Task: estimate the LDA+U result for ScAgCrWO8 (I-4m2) (remark: doubtful: it includes the strain energy of another functional's geometry).
Answer: energy of mixing from ScAgCr2O8 and ScAgW2O8 in the I-4m2 structure 40.50 meV/atom